Simulation summary

r²SCAN molecular dynamics predicts that one impact of a neutral 15 eV Ar atom on Cl:Si0.5Ge0.5(100)-2×1 with one terminal Cl on each of the two atoms of every dimer (incident along the surface normal, aim point 0.1 Å from the topmost Si, trajectory 0.64 Å from Cl (1.9 Å above the top) and 0.10 Å from a top Si, T = 0 K) (remark: one trajectory, not a mean) has a peak recoil kinetic energy of any single Cl atom in the slab of 8.57 eV.